Ni6Cu3Al in P21/m
functional: r2SCAN meta-GGA
J<sub>s</sub>: 0.21 T
spin polarization P at the Fermi energy: -56 %

tetragonal CeCoSb<sub>2</sub> in P4/nmm
functional: r2SCAN meta-GGA
J<sub>s</sub>: 0.050 T
spin polarization P at the Fermi energy: -65 %

Cs2KNpF6 in R-3m
functional: r2SCAN meta-GGA
J<sub>s</sub>: 0.20 T

elpasolite Cs<sub>2</sub>NaGdBr<sub>6</sub>
functional: r2SCAN+rVV10
J<sub>s</sub>: 0.23 T